We ran DFT-r2SCAN on KPtF6 (potassium hexafluoroplatinate(V)) in R-3 and found that its binding energy per atom relative to free atoms (SOC included) is 3.39 eV atom⁻¹.